Computed values

| formula | case | theory | remark | result |
|---|---|---|---|---|
| unsupported (110) nanosheet comprising 8 cationic layers of orthorhombic Pca21-HfO2 | polarization along c, fluorine substituted for oxygen 2:1 on both surfaces, 2 O replaced per surface per 36 Å² cell | r²SCAN+rVV10 | not checked against measurements; the k-mesh can miss a band edge | E_ea relative to the bulk conduction-band edge (mean of both sides) 4.72 eV |
| free-standing Hf0.5Zr0.5O2 slab (parent phase: monoclinic P21/c, orientation: (010), cation layers: 6) | alternating Hf and Zr planes, -1.5% biaxial strain, clean surfaces | one-shot HSE06 on r²SCAN+rVV10 orbitals and geometries | not checked against measurements; the k-mesh can miss a band edge | electron affinity from the bulk band edge for the surface with the higher vacuum level 3.47 eV; electron affinity E_vac − E_C (bulk E_C, lower of the two faces' vacuum levels) 3.44 eV |